ZnGa2S4 (P-42m) by AMSET without the carriers' screening of phonons (r2SCAN's bands fitted to HSE06's, with spin-orbit coupling) → μn at 600 K from AMSET 54 cm2/V·s, maximum n-type power factor at 600 K (AMSET) 3.8 μW/(cm K²), thermoelectric power from AMSET for 10¹⁹ electrons/cm³ at 600 K -210 uV/K, peak n-type ZT at 600 K with an assumed lattice thermal conductivity 0.17, second-best-axis μn at 600 K computed with AMSET 57 cm2/V·s, intrinsic electron–polar-phonon scattering rate at 600 K 118.0 per ps
spinel MgY2Se4 by AMSET without the carriers' screening of phonons (r2SCAN's bands fitted to HSE06's, with spin-orbit coupling) → μn at 600 K from AMSET 18 cm2/V·s, maximum n-type power factor at 600 K (AMSET) 2.6 μW/(cm K²), thermoelectric power from AMSET for 10¹⁹ electrons/cm³ at 600 K -260 uV/K, peak n-type ZT at 600 K with an assumed lattice thermal conductivity 0.14, second-best-axis μn at 600 K computed with AMSET 18 cm2/V·s, intrinsic electron–polar-phonon scattering rate at 600 K 234.6 per ps
ZnCu2SiTe2Se2 (C2), temperature: 600, bands: hse06, carriers: electrons, doping: 19 by AMSET without the carriers' screening of phonons (r2SCAN's bands fitted to HSE06's, with spin-orbit coupling) → μn at 600 K from AMSET 139 cm2/V·s, second-best-axis μn at 600 K computed with AMSET 134 cm2/V·s, relative contribution of polar optical phonons to electron scattering in the pure crystal at 600 K 90 %, intrinsic electron–polar-phonon scattering rate at 600 K 38.6 per ps, electron mobility at n = 10¹⁹ cm⁻³ and 600 K (AMSET) 97 cm2/V·s, electrical conductivity σ calculated with AMSET for 10¹⁹ cm⁻³ electron doping at 600 K 155 S/cm
chalcopyrite magnesium silicon arsenide by AMSET without the carriers' screening of phonons (r2SCAN's bands fitted to HSE06's, with spin-orbit coupling) → μn at 600 K from AMSET 119 cm2/V·s, maximum n-type power factor at 600 K (AMSET) 13.3 μW/(cm K²), thermoelectric power from AMSET for 10¹⁹ electrons/cm³ at 600 K -256 uV/K, peak n-type ZT at 600 K with an assumed lattice thermal conductivity 0.46, second-best-axis μn at 600 K computed with AMSET 121 cm2/V·s, intrinsic electron–polar-phonon scattering rate at 600 K 39.1 per ps
Zn8TeSe7 (F-43m) by AMSET without the carriers' screening of phonons (r2SCAN's bands fitted to HSE06's, with spin-orbit coupling) → μn at 600 K from AMSET 154 cm2/V·s, maximum n-type power factor at 600 K (AMSET) 4.4 μW/(cm K²), thermoelectric power from AMSET for 10¹⁹ electrons/cm³ at 600 K -155 uV/K, peak n-type ZT at 600 K with an assumed lattice thermal conductivity 0.22, second-best-axis μn at 600 K computed with AMSET 154 cm2/V·s, intrinsic electron–polar-phonon scattering rate at 600 K 74.1 per ps
β-gallium(II) sulfide by AMSET without the carriers' screening of phonons (r2SCAN's bands fitted to HSE06's, with spin-orbit coupling) → μn at 600 K from AMSET 36 cm2/V·s, maximum n-type power factor at 600 K (AMSET) 23.8 μW/(cm K²), thermoelectric power from AMSET for 10¹⁹ electrons/cm³ at 600 K -424 uV/K, peak n-type ZT at 600 K with an assumed lattice thermal conductivity 0.85, second-best-axis μn at 600 K computed with AMSET 40 cm2/V·s, intrinsic electron–polar-phonon scattering rate at 600 K 91.6 per ps
PSe2 (P21) by AMSET without the carriers' screening of phonons (r2SCAN's bands fitted to HSE06's, with spin-orbit coupling) → μn at 600 K from AMSET 21 cm2/V·s, maximum n-type power factor at 600 K (AMSET) 18.4 μW/(cm K²), thermoelectric power from AMSET for 10¹⁹ electrons/cm³ at 600 K -441 uV/K, peak n-type ZT at 600 K with an assumed lattice thermal conductivity 0.70, second-best-axis μn at 600 K computed with AMSET 7 cm2/V·s, intrinsic electron–polar-phonon scattering rate at 600 K 95.6 per ps
InY3Se6 (R3) by AMSET without the carriers' screening of phonons (r2SCAN's bands fitted to HSE06's, with spin-orbit coupling) → μn at 600 K from AMSET 3 cm2/V·s, maximum n-type power factor at 600 K (AMSET) 6.1 μW/(cm K²), thermoelectric power from AMSET for 10¹⁹ electrons/cm³ at 600 K -495 uV/K, peak n-type ZT at 600 K with an assumed lattice thermal conductivity 0.32, second-best-axis μn at 600 K computed with AMSET 4 cm2/V·s, intrinsic electron–polar-phonon scattering rate at 600 K 441.6 per ps